DFT results

Formula & Space group & System & Method & Remark & Result \\
\hline
(0 0 1)-oriented ScCuAu surface & I4mm & Au termination above Sc & r²SCAN & - & workfunction 4.84 eV \\
NaCl-type BaS & - & Na replacing Ba & r²SCAN+rVV10 with HSE06 band edges & - & no. of unpaired electrons for defect charge +1 0.00; no. of unpaired electrons for defect charge 0 1; no. of unpaired electrons for defect charge -1 0.00 \\
t-ZrO$_2$ & - & interstitial Fe & HSE & further charges may be stable & photoluminescence linewidth at room temperature for recombination of a conduction-band electron with the defect in charge state +3 0.67 eV \\
(01$\bar{1}$2)-oriented eta-Ti$_3$N$_2$ surface & - & Ti termination above N, Ti and N & r²SCAN & - & workfunction 3.33 eV \\